First-principles data

compound	space group	functional	remark	enthalpy of mixing ΔH$_{mix}$ from the R$\bar{3}$m end members Ge$_3$Si$_3$N$_8$ and Zr$_3$Si$_3$N$_8$ [meV/atom]
ZrGe$_2$Si$_3$N$_8$	C2/m	AM05	doubtful: it includes the strain energy of another functional's geometry	69.64